Calculated properties

According to N12, tetragonal Cl5 Cs2 Ge1 I1 in I4mm, tetragonal has a ΔH_f of -1.3 eV per atom.